Simulation summary

formula; symmetry; theory; bulk modulus [GPa]
PtAlSn; F-43m; PET-OMAD-S (machine-learned potential); 118
Hf₂Ir₂BiSb; P-4m2; LDA; 170
BaIr₂Ru; R3m; GGA-PBEsol; 113
V2PdCu; P4/mmm; MACE-MPA-0 (machine-learned potential); 166